First-principles data

mBEEF gives a (010) slab of MoNiB2 [#11] (9.1 Å thick film) an electronic density of states near the Fermi level (within about 0.2 eV) of 0.334 states/eV per atom.
MVS predicts that a film, in (001) orientation, of Mg2Pd4Sn3 (thickness ≈ 9 Å, indexed as {0001} in the underlying hexagonal cell, Pb substituted for the outermost Sn) has an electronic density of states near the Fermi level (within about 0.2 eV) of 0.389 states/eV per atom.
EV93 predicts that NdZnAsO [#129] has an electronic density of states near the Fermi level (within about 0.2 eV) of 1.259 states/eV per atom, a spin polarization around the Fermi energy of 99.02 % and a max. atomic spin moment m_s of 2.906 μB.
HISS+SOC predicts that a film, in (100) orientation, of SrPd2Si2 (approximately 8 Å thick, with Pt on the outermost Pd sites) has an electronic density of states near the Fermi level (within about 0.2 eV) of 0.324 states/eV per atom.
TASK gives a (10-10) slab of Hf3Pd2In3 [#189] (6.4 Å thick film) an electronic density of states near the Fermi level (within about 0.2 eV) of 0.669 states/eV per atom.
r²SCAN predicts that Fe2AlSi [P4/mmm] has an electronic density of states near the Fermi level (within about 0.2 eV) of 0.837 states/eV per atom and an average electron speed at the Fermi level of 2.829 10⁵ m/s.
r2SCAN+SOC predicts that the (100) surface of YPtAg2 [I4/mmm] (6.0 Å film) has an electronic density of states near the Fermi level (within about 0.2 eV) of 0.545 states/eV per atom.
HSE predicts that a (10-11) slab of Nb3N2 [#167] (6.5 Å thick film) has an electronic density of states near the Fermi level (within about 0.2 eV) of 0.407 states/eV per atom.